Sn2PbSi [I-42d] by SG4 → formation energy 0.20 eV/atom
Co₄HfNbSi₄ [Cmmm, no. 65], +0.8% [100] uniaxial strain by DFT (r2SCAN) → theoretical band gap 0.00 eV